Computed values

CoSi [P213], free-standing 0.78 nm diameter [100] nanowire, 20 atoms per repeat, as Co10Si10, 300 K, current along the wire | PBEsol on rescaled r²SCAN geometries (remark: not checked against measurements; functionals differ widely on its moments) | conductance in the ballistic limit 1.84 G₀ | ballistic conductance per unit cross-sectional area 0.297 ×10¹⁵ S/m² | Sharvin conductance per unit area relative to the bulk value 3.92 | ratio of electrical conductivity to that of the bulk for a common constant relaxation time 4.00 | G↑/(G↑ + G↓) in the ballistic limit (↑ = majority spin) 57 %
gaseous GeH(GeH3), name: (germyl)hydridogermanium | B2GP-PLYP-D3(BJ)//ωB97X-D3(BJ) (remark: not checked against measurements) | IE_ad 8.12 eV | EA (vertical) 1.43 eV | adiabatic electron affinity (AEA) 1.56 eV | vertical electron detachment energy of the anion 1.62 eV
beta-Pd$_{3}$Mg [#221], r2SCAN-optimized geometry | r²SCAN + SOC + Boltzmann transport with a constant mean free path (remark: the same calculation in r2SCAN missed its lab check) | Hall carrier density at 295 K from the absolute value of the average Hall coefficient 18.9 ×10²² cm⁻³ | Hall mobility μ$_{H}$ at 295 K per nanometer of mean free path 0.390 cm2/V·s
surface step C$_{2}$H$_{4}$* + O* → CH$_{2}$CH* + OH* on the (110) face of tungsten | r²SCAN+rVV10//rev-vdW-DF2 (remark: not checked against measurements) | reaction energy for separately adsorbed reactants and products 0.66 eV
the reaction SiHN(CH3)2* → SiN(CH3)2* + H* on Ni-terminated δ-Ni2Si(100) (axes b < a < c) | RPBE//rev-vdW-DF2 | activation energy from the adsorbed reactant 0.22 eV
reaction Ru(cyclo[CCHCHCHCH])* → Ru* + cyclo[CCHCHCHCH]* on Ru/Si-terminated CsCl-type RuSi(110) | rev-vdW-DF2 (remark: this method missed its lab check; no saddle, and the path may rise further) | maximum energy along the proposed reaction path, relative to the adsorbed reactant 1.74 eV
zinc blende SiC, gallium dopant on a carbon site, q = -1, defect density 1×10²⁰ cm⁻³, without phonon-carrier scattering | PBEsol (partly with r²SCAN force constants) + T-matrix and Boltzmann transport (remark: the same calculation in r2SCAN missed its lab check on dopants that give free carriers; the defect's scattering is probably a little low) | mode-averaged phonon-defect scattering rate at 2 THz with only the interatomic force constants (IFCs) perturbed 0.17 ns⁻¹ | mode-averaged phonon-defect scattering rate at 3 THz with only the interatomic force constants (IFCs) perturbed 0.96 ns⁻¹ | mode-averaged phonon-defect scattering rate at 4 THz with only the interatomic force constants (IFCs) perturbed 3.8 ns⁻¹ | mode-averaged phonon-defect scattering rate at 6 THz with only the interatomic force constants (IFCs) perturbed 52 ns⁻¹ | mode-averaged phonon-defect scattering rate at 8 THz with only the interatomic force constants (IFCs) perturbed 180 ns⁻¹ | mode-averaged phonon-defect scattering rate at 12 THz with only the interatomic force constants (IFCs) perturbed 100 ns⁻¹
amorphous Al$_{2}$O$_{3}$ with a surface F density of 7.2 nm⁻², reaction SiMe3(NMe2) → SiMe3* + NMe2* (SiMe3(NMe2) = (dimethylamino)trimethylsilane), 1.11 nm² supercell, gas pressure 10 Pa | transition-state theory on optB88-vdW//r²SCAN+rVV10 (remark: r2SCAN+rVV10 missed its lab check on sticking probabilities; a product has no bond to the surface, and might desorb; one patch of a glass that a learned potential made; the product can fall back, so it assumes a further step that takes 1 s; the slab has a lower form; with estimated vibrations) | log10 of the net rate per site in s⁻¹ at 150 °C, for this reaction in the absence of competing ones -12.2 | log10 of the net rate per site in s⁻¹ at 250 °C, for this reaction in the absence of competing ones -8.8 | log10 of the net rate per site in s⁻¹ at 350 °C, for this reaction in the absence of competing ones -7.9 | log10 of the net rate per site in s⁻¹ at 450 °C, for this reaction in the absence of competing ones -8.8
NiSi [#62], freestanding nanowire (growth direction [010], diameter 1.65 nm), 60 atoms per unit cell, composition Ni$_{30}$Si$_{30}$, T = 300 K, transport along the wire axis | PBEsol on rescaled r²SCAN geometries (remark: not checked against measurements; partly reconstructed from the ideal cut) | conductance in the ballistic limit 15.3 G₀ | ballistic conductance per unit cross-sectional area 0.557 ×10¹⁵ S/m² | Sharvin conductance per unit area relative to the bulk value 0.965 | ratio of electrical conductivity to that of the bulk for a common constant relaxation time 0.649
amorphous form of InGaZnO$_{4}$, O atom (neighbours Ga at 1.88 Å (which has 4 O), Zn at 1.97 Å (4 O), In at 2.06 Å (4 O); 2.78 Å from the defect) at an O vacancy (charge +2; the missing O was bonded to 3 In and 1 Ga; nearest metals Ga at 2.1 Å, In at 2.3 Å, In at 2.4 Å, In at 2.5 Å and Zn at 3.1 Å) | HSE06 ΔSCF on r²SCAN geometries (remark: not checked against measurements; a learned potential made the glass; includes a lasting rearrangement of the glass; without the cell's charged background, about 0.2 eV higher per unit of positive charge) | E$_{B}$(O 1s) − ⟨E$_{B}$(O 1s, defect-free film)⟩ 0.42 eV
gaseous Mo(CO)2(NH3)⁺, quartet, cation of: amminedicarbonylmolybdenum | ωB97X-D3(BJ) (remark: a ground state's spin is unsure) | Hirshfeld spin pop. per CO ligand (max) 0.15 | net Hirshfeld spin of the NH3 fragment 0.05
perovskite CaTiO$_{3}$ supercell of 8 formula units with 1 Ti replaced by Ga and 1 H added interstitially, stress-free P1 cell, most stable ordering found, pseudocubic frame with a ≤ b ≤ c | GGA-PBEsol (remark: the same calculation in PBEsol on the r2SCAN+rVV10 structure missed its lab check) | ion-clamped dielectric constant in the a direction 5.79 | ε^∞_bb 5.83 | high-frequency relative permittivity parallel to the c axis 5.74
CHCHCHC adsorbed on the Si-terminated CoSi$_{2}$(111) surface | rev-vdW-DF2 | Bader net charge Q$_{ads}$ -1.65 e | ΔΦ$_{ads}$ at an area of 1.12 nm² per adsorbate -0.48 eV | highest harmonic vibrational frequency of the adsorbate 3047 cm⁻¹
beta-Si$_{3}$N$_{4}$, vacant nitrogen site paired with a carbon dopant on a silicon site, minimum-energy configuration at every charge state | r²SCAN (remark: not checked against measurements) | relaxation volume at charge +3, Fermi level at the top of the valence band -1.8 Å^3 | relaxation volume in charge state +3 with the Fermi level at the conduction band minimum 5.2 Å^3 | ∂E^f/∂ε$_{biax}$, (001) plane, tensile ε > 0, q = +3, E$_{F}$ = VBM -185 meV/% | strain sensitivity of the defect formation energy under [100] uniaxial tensile stress, signed minimum over orientations (q = +3, Fermi level at VBM) -97 meV/% | upper limit over orientations of the formation energy vs. tensile strain slope, uniaxial stress along [100], charge +3, Fermi energy at the valence band edge 28 meV/%
Mo deposition on the (110) face of Mo via thermal ALD half-cycles of Mo(acac)3 and Zn(C$_{2}$H$_{5}$)$_{2}$, doses: 10 Pa for 2 s then 100 Pa for 10 s, with 5 s purges, acac: acetylacetonate | a mean-field microkinetic model on rev-vdW-DF2 (worse than guessing on published processes) (remark: this model missed its lab check; the precursor already loosens a ligand as it lands; the model has no sink for the precursor's carbon, so any that stays limits growth; no growth of Mo, with solid C favoured; that may be false, as this functional puts deposition too far uphill) | net Mo GPC at 100 °C 0.00 atoms/nm² | net Mo GPC at 200 °C 0.00 atoms/nm² | net Mo GPC at 300 °C 0.00 atoms/nm²
amorphous form of Ga$_{2}$O$_{3}$, O atom (bonded to 3 Ga; 3.36 Å from the defect) at an O vacancy holding one H (charge +1; as H on metal; the missing O was bonded to 3 Ga; nearest metals Ga at 1.7 Å, Ga at 2.0 Å, Ga at 2.0 Å, Ga at 2.9 Å and Ga at 3.1 Å) | r²SCAN (remark: such values missed their lab check; a learned potential made the glass) | ¹⁷O C_Q 5.69 MHz | EFG asymmetry parameter η 0.87